At the optB86b-vdW level, triclinic Br3 Cl6 Sb1 (P-1, No. 2) shows a net moment of 0.0 μB per atom. At the r²SCAN+rVV10 level, Zn4InP5 (P-1) shows a density of 4.49 g/cm³, an energy above competing phases of 42 meV/atom and a cohesive energy of 2.96 eV/atom.